Simulation summary

monoclinic ZrO$_2$ (P21/c) alloyed with Si at 6.25% of the metal sites (on a (111) polar-phase template at -1% epitaxial strain, in its own energetically favored orientation, one Zr$_{30}$Si$_2$O$_{64}$ quasirandom configuration) was studied in r2SCAN (remark: not checked against measurements; the monoclinic phase is strongly distorted), where its mean optical permittivity equals 4.74.
Within ωB97M-V with measured sublimation enthalpies and rev-vdW-DF2's formation energy of the solid, the reaction IrF$_6$(g) + 4/5 Si$_2$H$_6$(g) → IrSi(s) + 3/5 SiHF$_3$(g) + 21/5 HF(g) (remark: this method missed its lab check) is found to have a reaction enthalpy at 298 K of -11.54 eV.